The initial uptake of tetrakis(dimethylamido)hafnium after the inhibitor butanethiol (100 Pa; a full layer wherever it stays) on pristine TiN(100) against an amorphous HfO$_{2}$ surface carrying 6.7 OH groups per nm² (at 10 Pa precursor) was studied in transition-state theory on rev-vdW-DF2//r2SCAN+rVV10 (no better than guessing on published processes) (remark: this method missed its lab check on sticking probabilities; first steps on ideal surfaces, not a film's selectivity; one patch of a glass that a learned potential made; the limits are for a further step that takes 1 s or no time; this approach missed its lab check on selectivity; uptake on HfO2 may be too low; uptake on TiN(100) is rough), where its lower end of the estimated range of log10 of the TiN(100) versus HfO$_{2}$ uptake-rate ratio at 150 °C equals -73.8, its lower end of the estimated range of log10 of the TiN(100) versus HfO$_{2}$ uptake-rate ratio at 250 °C equals -61.6, its upper bound of the log10 uptake-rate ratio of TiN(100) to HfO$_{2}$ at 150 °C equals -64.5 and its upper bound of the log10 uptake-rate ratio of TiN(100) to HfO$_{2}$ at 250 °C equals -52.2.